Calculated properties

OFR2 predicts that Cu2GeSeTe2 (Cm) has a calculated electronic band gap of 0.00 eV.
LDA predicts that Au9CdIn2 (P-3m1) has a calculated electronic band gap of 0.00 eV.
M11 predicts that Mg3Sn2Te5 (C2/m) has a calculated electronic band gap of 4.50 eV.
PBEsol+DMFT predicts that TiSnS2Se2 (Pm) (external pressure of 6 GPa) has a calculated electronic band gap of 0.00 eV.
r²SCAN+rVV10 gives Hf2TiS2Se4 (P3m1) (under biaxial strain of -4.5% in the (0001) plane) a calculated electronic band gap of 0.00 eV.
optB88-vdW gives SrPtZn2Si (I4mm) a calculated electronic band gap of 0.00 eV.
HSE06 predicts that Sn13C (I-4m2) has a calculated electronic band gap of 0.00 eV.
HSE06 predicts that PdIn2 (I4/mcm) (+1.6% biaxial strain in the (100) plane, other dimensions held) has a calculated electronic band gap of 0.00 eV.